First-principles data

When a nearest-neighbor Sn_{Hf}–S_{O} pair in monoclinic HfO2 (charge +1, spin 1/2, on the O site with 3 Hf at a mean 2.08 Å, about C1 symmetry, nucleus: S with 1 Sn at 2.33 Å, 2 O at 2.37 to 2.61 Å and 3 Hf at 2.48 to 2.88 Å, part of the defect and with the most spin) is calculated with PBEsol on HSE06 geometries (remark: this charge is never the stable one; the isotropic part lacks core polarization), the isotropic ³³S hyperfine constant is 27.9 MHz and the ³³S axial hyperfine coupling constant b (where A∥ = a + 2b) is 46.1 MHz. We ran PBEsol on HSE06 geometries on a nearest-neighbor V_{Ga}–S_{As} pair in zinc-blende GaAs (charge -1, spin 1/2, about Cs symmetry, nucleus: S with 3 Ga at 2.37 Å, part of the defect, 3.93 Å from the atom with the most spin) (remark: the isotropic part lacks core polarization) and found that its isotropic ³³S hyperfine constant is -0.15 MHz and its ³³S axial hyperfine coupling constant b (where A∥ = a + 2b) is 0.46 MHz. We ran PBEsol on HSE06 geometries on S_{O} in monoclinic ZrO2 (charge +1, spin 1/2, on the O site with 3 Zr at a mean 2.09 Å, about C1 symmetry, nucleus: S with 2 O at 2.34 to 2.60 Å and 4 Zr at 2.45 to 2.94 Å, part of the defect and with the most spin) (remark: this charge is never the stable one; the isotropic part lacks core polarization) and found that its isotropic ³³S hyperfine constant is 26.5 MHz and its ³³S axial hyperfine coupling constant b (where A∥ = a + 2b) is 52.3 MHz. When a nearest-neighbor S_{C}–Ga_{Si} pair in 4H-SiC (P63mc) (4H polytype, charge 0, spin 1/2, on the hexagonal site of C and the hexagonal site of Si, about C1 symmetry, nucleus: S with 3 Si at 2.16 to 2.19 Å and 1 Ga at 2.28 Å, part of the defect, 2.19 Å from the atom with the most spin) is calculated with HSE06 hybrid DFT (remark: may not be the lowest state of this charge; the cell is far too small for this state; sensitive to the k-mesh; the isotropic part lacks core polarization), the isotropic ³³S hyperfine constant is 62.4 MHz and the ³³S axial hyperfine coupling constant b (where A∥ = a + 2b) is 1.59 MHz. We ran PBEsol on HSE06 geometries on S on Si's site next to S on Si's site in diamond cubic Si (Fd-3m) (charge +1, spin 1/2, about D3d symmetry, nucleus: S with 3 Si at 2.29 to 2.30 Å, part of the defect, 2.29 Å from the atom with the most spin, mean of 2 alike) (remark: probably depends on the cell's size; sensitive to the k-mesh; the isotropic part lacks core polarization) and found that its isotropic ³³S hyperfine constant is 86.4 MHz and its ³³S axial hyperfine coupling constant b (where A∥ = a + 2b) is 0.40 MHz. When Mg on Si's site next to S on O's site in α-quartz SiO2 (P3221) (charge -1, spin 1/2, about C1 symmetry, nucleus: S with 1 Si at 2.08 Å and 1 Mg at 2.53 Å, part of the defect and with the most spin) is calculated with r²SCAN on HSE06 geometries (remark: the isotropic part lacks core polarization), the isotropic ³³S hyperfine constant is 54.5 MHz and the ³³S axial hyperfine coupling constant b (where A∥ = a + 2b) is 72.7 MHz. When a nearest-neighbor V_{N}–S_{N} pair in wurtzite AlN (P63mc) (charge +1, spin 1/2, about C1 symmetry, nucleus: S with 4 Al at 2.21 to 2.27 Å, part of the defect, 2.27 Å from the atom with the most spin) is calculated with HSE06 hybrid DFT (remark: the isotropic part lacks core polarization), the isotropic ³³S hyperfine constant is 2.04 MHz and the ³³S axial hyperfine coupling constant b (where A∥ = a + 2b) is 0.11 MHz.